Computed values

Calculations on MnAu3Ga (P21/m) (no spin) with LDA (remark: doubtful: it includes the strain energy of another functional's geometry) yield an E − E$_{FM}$ (FM-initialized reference) of 1328 meV per Mn atom. With HSE06@PBE, we obtain for WO$_{3}$ (P$\bar{4}$2$_{1}$m, #113) ([110], [001] shear strain component = +4.5%) a computed E$_{gap}$ of 2.81 eV. In experiments on WO3 (P21/c), the band gap is 2.8 eV (n-type).